DFT results

formula	space group	system	functional	remark	enthalpy of formation [eV per atom]	experiment
SnCdZnO3	P4mm, #99	-	r²SCAN	doubtful: it includes the strain energy of another functional's geometry	-1.10	-
AgAu2Sn	Pmm2	-	GGA-PBE	-	-0.07	-
SnHfSr2O6	P4/mmm, #123	-	GGA-PBEsol	-	-2.91	-
MnGe2	Fmmm	-	PET-OMat-S (machine-learned potential)	not the ground state	-0.07	-
ordered GaTe0.5Se0.25S0.25	P3m1, #156	-	MACE-MPA-0+D3(BJ) (machine-learned potential)	-	-0.46	-
Heusler InCu2Y	-	-	SevenNet-0 (machine-learned potential)	-	-0.33	-
NbCuO3	Cmcm, #63	-	GGA-PBE	doubtful: it includes the strain energy of another functional's geometry	-1.81	-
TiPbO2Se	P4/mmm, #123	-	r²SCAN	-	-1.80	-
stannous oxide	Cmce, #64	optimized starting from the Cmc2_1 phase	r2SCAN+rVV10	-	-1.30	SnO (tetragonal, P4/nmm): formation enthalpy = -286 kJ/mol
phenacite-type germanium(IV) nitride	-	-	GGA-PBE	-	0.01	Ge3N4 (phase not stated): formation enthalpy = -15.1 kcal/mol (298 K)
HfSSe	C2/m	-	DFT-LDA	doubtful: it includes the strain energy of another functional's geometry	-1.51	-
V3FeCaO10	P-1, #2	-	PBE+U	-	-2.37	-